First-principles data

* Ge2Si (I-4m2), +2% biaxial strain in the (001) plane, other dimensions held: MACE-MPA-0 (machine-learned potential) lowest optical phonon frequency at Γ (imaginary shown as negative) 89.88 cm⁻¹
* NaLiGe4O6 (P-3m1): SevenNet-0 (machine-learned potential) lowest optical phonon frequency at Γ (imaginary shown as negative) -273.1 cm⁻¹
* AgAl (Pmmn), -1.2% biaxial strain in the (010) plane: PET-MAD-S 1.6 (machine-learned potential) lowest optical phonon frequency at Γ (imaginary shown as negative) 91.38 cm⁻¹
* CaMg2Bi2 (P-3m1), +0.5% uniaxial strain along [1-100]: r2SCAN lowest optical phonon frequency at Γ (imaginary shown as negative) 58.49 cm⁻¹